Calculated properties

ScLiSn (F4̄3m, no. 216) / LDA (VWN) / electronic DOS in a window of about ±0.2 eV centered on the Fermi energy 0.206 states/eV per atom / Fermi velocity averaged over the Fermi surface 3.633 10⁵ m/s
MnZn₃ (Pm3̄m, no. 221) / DFT-PBEsol (remark: not the ground state) / electronic DOS in a window of about ±0.2 eV centered on the Fermi energy 0.537 states/eV per atom / Fermi velocity averaged over the Fermi surface 4.759 10⁵ m/s / spin polarization near EF -10.12 % / Hill shear modulus 61.24 GPa / Young's modulus (Voigt–Reuss–Hill average) 153.4 GPa / elastic stiffness coefficient c11 155.4 GPa
ZnPbS2 (P4mm) / DFT (LDA) (remark: doubtful) / electronic DOS in a window of about ±0.2 eV centered on the Fermi energy 0.164 states/eV per atom
erbium niobate (ErNbO₄) (I4̄m2, no. 119) / DFT (r2SCAN) / electronic DOS in a window of about ±0.2 eV centered on the Fermi energy 0.879 states/eV per atom / spin polarization near EF -100 % / maximum site-projected spin moment 2.903 μ_B
TaNb₂CN₂ (C2, no. 5) / SCAN (remark: doubtful: the k-mesh, or the interpolation on it, may be too coarse) / electronic DOS in a window of about ±0.2 eV centered on the Fermi energy 0.415 states/eV per atom
FeCoPdCu (Pmmm, no. 47), ε_biax = +3% in the (001) plane, all other strains zero / LAK / electronic DOS in a window of about ±0.2 eV centered on the Fermi energy 0.525 states/eV per atom / Fermi velocity averaged over the Fermi surface 3.995 10⁵ m/s / spin polarization near EF -62.34 % / maximum site-projected spin moment 3.314 μ_B
aluminum antimonide (AlSb) (Cmcm, no. 63) / DFT (LDA) / electronic DOS in a window of about ±0.2 eV centered on the Fermi energy 0.325 states/eV per atom
PbSi₄Ge₅ (I4̄m2, no. 119) / DFT-PBE (remark: doubtful) / electronic DOS in a window of about ±0.2 eV centered on the Fermi energy 0.051 states/eV per atom
ordered TiSi₀.₅Ge₀.₅ (Pmmm, no. 47) / WC / electronic DOS in a window of about ±0.2 eV centered on the Fermi energy 0.610 states/eV per atom
alpha-manganese sulfide (Fm3̄m, no. 225) / DFT-PBEsol (remark: not the ground state) / electronic DOS in a window of about ±0.2 eV centered on the Fermi energy 0.614 states/eV per atom / Fermi velocity averaged over the Fermi surface 5.850 10⁵ m/s / spin polarization near EF -20.70 % / maximum site-projected spin moment 3.765 μ_B; vs experiment: ordered moment = 5 μB (α, for Mn, low temperature, neutron diffraction)
PtSnWTe₆ (P3m1, no. 156) / DFT (LDA) / electronic DOS in a window of about ±0.2 eV centered on the Fermi energy 0.625 states/eV per atom
Co₂Ag₂Al₃ (Cm, no. 8) / LDA (VWN) / electronic DOS in a window of about ±0.2 eV centered on the Fermi energy 0.500 states/eV per atom